Computed values

formula  system  method  remark  result
reaction MeCpH* → (MeCp)* + H* on Ir(111)  MeCpH: 1-methylcyclopentadiene  harmonic transition-state theory on RPBE//rev-vdW-DF2  -  log10 of the forward rate constant in s⁻¹ (200 °C) 7.2; log10 of the forward rate constant in s⁻¹ (300 °C) 8.2; log10 of the forward rate constant in s⁻¹ (400 °C) 9.0; log10 of the backward rate constant in s⁻¹ (300 °C, per site at unit coverages) 4.8; log10 of the reaction probability per collision from the gas (300 °C) -4.4
CHCCHCCCHCHO + O → CHCCHCCCHCO + OH reaction with all species adsorbed on Ru(10-11)  -  harmonic transition-state theory on rev-vdW-DF2  this method missed its lab check on barriers; a lower path, on which other bonds change too, may exist; the barrier may be far too high, as the path may not begin at the reactant's lowest pose  log10 of the forward rate constant in s⁻¹ (200 °C, per site at unit coverages) -3.9; log10 of the forward rate constant in s⁻¹ (300 °C, per site at unit coverages) -1.0; log10 of the forward rate constant in s⁻¹ (400 °C, per site at unit coverages) 1.1; log10 of the backward rate constant in s⁻¹ (300 °C, per site at unit coverages) -1.4
the reaction SiF* → F* + Si* on Ni/Si-terminated NiSi(111)  -  harmonic transition-state theory on RPBE//rev-vdW-DF2  the surface itself rearranges; only an estimate, as no saddle converged  log10 of the forward rate constant in s⁻¹ (200 °C) 2.1; log10 of the forward rate constant in s⁻¹ (300 °C) 3.9; log10 of the forward rate constant in s⁻¹ (400 °C) 5.2; log10 of the backward rate constant in s⁻¹ (300 °C, per site at unit coverages) 0.7
the reaction Nb(CH3)Cl2* → NbCl2* + CH3* on Si-terminated NbSi2(10-12)  -  harmonic transition-state theory on rev-vdW-DF2  this method missed its lab check on barriers; the surface itself rearranges  log10 of the forward rate constant in s⁻¹ (200 °C) 6.0; log10 of the forward rate constant in s⁻¹ (300 °C) 7.3; log10 of the forward rate constant in s⁻¹ (400 °C) 8.2; log10 of the backward rate constant in s⁻¹ (300 °C, per site at unit coverages) 3.7
reaction Ta((CH3)3CN)(N(CH3)2)3(NH2)* → Ta((CH3)3CN)(N(CH3)2)3(NH)* + H* on N-terminated ε-TaN(10-11)  -  harmonic transition-state theory on rev-vdW-DF2  this method missed its lab check on barriers  log10 of the forward rate constant in s⁻¹ (200 °C) 6.7; log10 of the forward rate constant in s⁻¹ (300 °C) 7.8; log10 of the forward rate constant in s⁻¹ (400 °C) 8.6; log10 of the backward rate constant in s⁻¹ (300 °C, per site at unit coverages) -3.5
CH₃CH(CH)OH* → CH₃C(CH)OH* + H* on Rh(111)  -  harmonic transition-state theory on optB88-vdW//rev-vdW-DF2  the same calculation in rev-vdW-DF2 missed its lab check on barriers  log10 of the forward rate constant in s⁻¹ (200 °C) 9.0; log10 of the forward rate constant in s⁻¹ (300 °C) 9.8; log10 of the forward rate constant in s⁻¹ (400 °C) 10.4; log10 of the backward rate constant in s⁻¹ (300 °C, per site at unit coverages) 6.9
the reaction Al(CH2CHCH2)(N(CH3)2)* → Al(CH2CHCH2)* + N(CH3)2* on Al/Ni-terminated NiAl(110)  -  harmonic transition-state theory on RPBE//rev-vdW-DF2  the saddle has no imaginary mode on a rigid slab  log10 of the forward rate constant in s⁻¹ (200 °C) 4.8; log10 of the forward rate constant in s⁻¹ (300 °C) 6.4; log10 of the forward rate constant in s⁻¹ (400 °C) 7.5; log10 of the backward rate constant in s⁻¹ (300 °C, per site at unit coverages) 11.8
BHF* → BF* + H* on Mo(321)  -  harmonic transition-state theory on r2SCAN+rVV10//rev-vdW-DF2  the same calculation in rev-vdW-DF2 missed its lab check on barriers  log10 of the forward rate constant in s⁻¹ (200 °C) 11.8; log10 of the forward rate constant in s⁻¹ (300 °C) 12.0; log10 of the forward rate constant in s⁻¹ (400 °C) 12.2; log10 of the backward rate constant in s⁻¹ (300 °C, per site at unit coverages) 7.9
the reaction Rh(PF3)2* → Rh(PF3)* + PF3* on Si-terminated MnP-type RhSi(011) (axes b < a < c)  -  harmonic transition-state theory on rev-vdW-DF2  this method missed its lab check on barriers  log10 of the forward rate constant in s⁻¹ (200 °C) -1.9; log10 of the forward rate constant in s⁻¹ (300 °C) 0.7; log10 of the forward rate constant in s⁻¹ (400 °C) 2.5; log10 of the backward rate constant in s⁻¹ (300 °C, per site at unit coverages) 5.5
SiH₃F* ⟶ SiH₃* + F* dissociation on the mixed Ru/Si-terminated (110) facet of RuSi (CsCl type)  -  harmonic transition-state theory on rev-vdW-DF2  this method missed its lab check on barriers; it probably has a faster way to split  log10 of the forward rate constant in s⁻¹ (200 °C) 2.0; log10 of the forward rate constant in s⁻¹ (300 °C) 3.8; log10 of the forward rate constant in s⁻¹ (400 °C) 5.1; log10 of the backward rate constant in s⁻¹ (300 °C, per site at unit coverages) 9.0; log10 of the reaction probability per collision from the gas (300 °C) 0.0
the reaction Sc(N(CH3)2)* → Sc* + N(CH3)2* on Al/Sc-terminated Al3Sc(111)  -  harmonic transition-state theory on optB88-vdW//rev-vdW-DF2  the same calculation in rev-vdW-DF2 missed its lab check on barriers  log10 of the forward rate constant in s⁻¹ (200 °C) -0.2; log10 of the forward rate constant in s⁻¹ (300 °C) 2.1; log10 of the forward rate constant in s⁻¹ (400 °C) 3.8; log10 of the backward rate constant in s⁻¹ (300 °C, per site at unit coverages) 10.1
the reaction Ta(CH3C(CH2)(CH3)N)(N(CH3)2)3* → Ta(N(CH3)2)3* + CH3C(CH2)(CH3)N* on Si-terminated TaSi2(10-12)  -  harmonic transition-state theory on optB88-vdW//rev-vdW-DF2  the same calculation in rev-vdW-DF2 missed its lab check on barriers; the barrier may be far too high, as the path may not begin at the reactant's lowest pose  log10 of the forward rate constant in s⁻¹ (200 °C) -10.0; log10 of the forward rate constant in s⁻¹ (300 °C) -6.2; log10 of the forward rate constant in s⁻¹ (400 °C) -3.5; log10 of the backward rate constant in s⁻¹ (300 °C, per site at unit coverages) -18.4
loss of one H atom from adsorbed AlH(CH₃)₂Cl to the Al/Ir-terminated IrAl(110) surface, leaving Al(CH₃)₂Cl* and H*  -  harmonic transition-state theory on rev-vdW-DF2  this method missed its lab check on barriers; a bond is so stretched that an adsorbate may be little more than its pieces  log10 of the forward rate constant in s⁻¹ (200 °C) 12.4; log10 of the forward rate constant in s⁻¹ (300 °C) 12.6; log10 of the forward rate constant in s⁻¹ (400 °C) 12.7
dissociation step MoO(NH)(OH)Cl(ad) → MoO(NH)Cl(ad) + OH(ad) on β-Mo₂N(001) with mixed Mo/N termination  -  harmonic transition-state theory on rev-vdW-DF2  this method missed its lab check on barriers  log10 of the forward rate constant in s⁻¹ (200 °C) 3.0; log10 of the forward rate constant in s⁻¹ (300 °C) 4.8; log10 of the forward rate constant in s⁻¹ (400 °C) 6.1; log10 of the backward rate constant in s⁻¹ (300 °C, per site at unit coverages) 11.9
reaction Al(N(CH3)2)2(iPr-amd)* → Al(N(CH3)2)(iPr-amd)* + N(CH3)2* on Al/Co-terminated CoAl(110)  iPr-amd: N,N'-diisopropylacetamidinate  harmonic transition-state theory on r2SCAN+rVV10//rev-vdW-DF2  the same calculation in rev-vdW-DF2 missed its lab check on barriers; the slab's lower magnetic state isn't used  log10 of the forward rate constant in s⁻¹ (200 °C) 8.5; log10 of the forward rate constant in s⁻¹ (300 °C) 9.3; log10 of the forward rate constant in s⁻¹ (400 °C) 9.9; log10 of the backward rate constant in s⁻¹ (300 °C, per site at unit coverages) -1.2; log10 of the reaction probability per collision from the gas (300 °C) 0.0
CCHCHCCHC* dissociation to CCHCHC* + CHC* on Si-terminated TiSi₂ (C54) (111)  -  harmonic transition-state theory on r2SCAN+rVV10//rev-vdW-DF2  the same calculation in rev-vdW-DF2 missed its lab check on barriers; the surface itself rearranges  log10 of the forward rate constant in s⁻¹ (200 °C) -8.2; log10 of the forward rate constant in s⁻¹ (300 °C) -4.4; log10 of the forward rate constant in s⁻¹ (400 °C) -1.7; log10 of the backward rate constant in s⁻¹ (300 °C, per site at unit coverages) 2.1